compound, system, method, remark, stable charge across the gap of amorphous InGa3Zn2O8 [e]
an O vacancy near the interface of amorphous Al2O3 on amorphous InGa3Zn2O8, "1.1 Å into the amorphous InGa3Zn2O8 from interface 1, at a site bonded to 2 Ga + 1 In", r²SCAN, one site in one model; shallow levels aren't counted; a lower structure may be missing, 2
interstitial-type H defect near the boundary of non-crystalline HfO2 on non-crystalline InGa3Zn2O8, "amorphous HfO2 layer, 3.4 Å away from interface 2, bonded to 1 oxygen when the charge is +1 and to 2 hafnium when it is -1", TASK, one site in one model; shallow levels aren't counted, 1